First-principles data

| compound | functional | distance to the nearest Os atom (at the step's foot) [Å] | Bader charge (at the step's foot) [e] | magnitude of its Hirshfeld spin moment (at the step's foot) [μB] |
|---|---|---|---|---|
| single Al adatom at a square-microfacet (A-type) step on the Os(0001) surface | r²SCAN+rVV10 | 2.57 | 1.52 | 0.00 |